- glassy LaAlO3, reaction La-O + H2O → La-OH + H-O of one molecule with one La-O bond, at one 2.5 Å bond picked as typical, with the attacked La bonded to 8 O, and the leaving O to 1 Al and 3 La at angles of 92°, 98° and 104° to the bond, at the transition state: r2SCAN+rVV10 (remark: a learned potential made the glass; other bonds change too; the attacked bond doesn't fully break; a higher saddle may lie on the way) Bader charge on the attacked La atom 2.12 e, q_Bader(leaving O) -1.49 e, Bader charge of the oxygen from the molecule -1.34 e, Bader effective charge of the H atom that undergoes transfer 0.60 e